{"formula": "tetragonal Ag₂BaAs₂", "sg": "I4/mmm", "xc": "PBEsol", "lowest optical phonon at the zone centre (negative if imaginary) [cm⁻¹]": -28.72}